{"compound": "Cu5Au2", "space_group": "C2/m, monoclinic", "method": "r²SCAN", "ħω_p (intraband, unscreened) [eV]": 8.19, "minimum unscreened plasma energy over polarizations [eV]": 8.02, "−ε′/ε″ (633 nm)": 1.1, "fraction of incident sunlight absorbed by an opaque specimen [%]": 22, "visible transmittance T_vis at a film thickness of 10 nm [%]": 39, "bandwidth of hyperbolic dispersion [eV]": 0.00}
{"compound": "YMg3Ni", "space_group": "P2_1/m, monoclinic", "method": "r²SCAN", "optical absorption per unit volume of a small spherical particle in water between 400 and 700 nm [μm²/μm³]": 17, "optical absorption per unit volume of a small spherical particle in water between 700 and 1350 nm [μm²/μm³]": 4.4}
{"compound": "Ni5Si3", "space_group": "P6_3/mcm, hexagonal", "method": "r²SCAN", "G [GPa]": 65.6, "Young modulus [GPa]": 176, "Poisson's ratio": 0.34, "density [g/cm3]": 7.05, "incompressibility K [GPa]": 187, "universal elastic anisotropy index": 0.76, "experimental value": "Ni5Si3 (phase not stated): Young's modulus = 176.58 GPa"}
{"compound": "Ca6N2Se3", "space_group": "R-3c", "method": "r²SCAN", "G [GPa]": 40.1, "Young modulus [GPa]": 97.4, "Poisson's ratio": 0.21, "density [g/cm3]": 3.50, "incompressibility K [GPa]": 56.4, "universal elastic anisotropy index": 0.26}